formula  space group  case  method  anharmonicity measure σ^A at room temperature without zero-point motion (SCPH, r2SCAN-corrected potential)
BaSeO4  Pnma  temperature: 300  self-consistent phonons (a learned potential corrected by r2SCAN, on DFT's structure as the potential relaxed it when warm)  0.26